{"compound": "gaseous [La(OMe)3]2", "method": "PBE0-D3(BJ)", "shortest La-O distance (centre to ligand) [Å]": 2.147, "longest La-O distance (centre to ligand) [Å]": 2.424, "intrinsic atomic orbital charge on the central La [e]": 1.28, "Bader charge on the central La [e]": 2.21, "distance between the two central atoms [Å]": 3.837}
{"compound": "gaseous LaO(OH)⁺", "system": "doublet, cation of: hydroxooxolanthanum", "method": "ωB97X-D3(BJ)", "shortest La-O distance (center to ligand) [Å]": 2.068, "longest La-O distance (center to ligand) [Å]": 2.161, "O-La-O angle [degrees]": 106}
{"compound": "gaseous La(dmamp)3", "system": "dmamp: 1-dimethylamino-2-methyl-2-propoxo", "method": "PBE0-D3(BJ)", "shortest La-O distance (centre to ligand) [Å]": 2.240, "longest La-O distance (centre to ligand) [Å]": 2.255, "shortest La-N distance (centre to ligand) [Å]": 2.715, "longest La-N distance (centre to ligand) [Å]": 2.843, "intrinsic atomic orbital charge on the central La [e]": 1.18, "Bader charge on the central La [e]": 2.17}